DFT results

Compound, Space group, System, Theory, Remark, Surface energy γ [J/m^2]
cubic Nb3Ga2C(001), No. 213, thickness t = 8.8 Å, DFT (PBEsol), -, 2.73
SrZnOTe, P63mc, "(11-20) surface, 10.4 Å film", hybrid DFT (HSE06), -, 0.42
orthorhombic MgHg2S3(010), No. 44, thickness t = 12.3 Å, DFT (PBEsol), -, 0.25
tetragonal HfAg3(100), No. 129, thickness t = 4.8 Å, hybrid DFT (HSE06), doubtful: it includes the strain energy of another functional's geometry, 1.33
rhombohedral Ca2NBr(11-20), No. 166, thickness t = 3.7 Å, DFT (PBEsol), -, 0.64
tetragonal Y3Cu(110), No. 123, thickness t = 7.3 Å, MACE-MPA-0 (machine-learned potential), -, 0.83
orthorhombic Mg2SSe(100), No. 59, thickness t = 3.8 Å, PET-OMAD-S (machine-learned potential), -, 0.64
tetragonal Au2AgIn(100), No. 119, thickness t = 4.1 Å, DFT (r2SCAN), -, 0.82
TiV6Mn2, C2/m, "(100) surface, 8.8 Å film", DFT (PBEsol), -, 3.40
Ti4Ir2Co, R-3m, "(10-11) surface, 10.9 Å film", DFT (r2SCAN), doubtful, 2.25
tetragonal KLiS(100), No. 129, thickness t = 12.8 Å, r²SCAN+rVV10, doubtful: it includes the strain energy of another functional's geometry, 0.57
tetragonal Rh2PdSi2(100), No. 127, thickness t = 13.8 Å, HISS, doubtful: it includes the strain energy of another functional's geometry, 2.31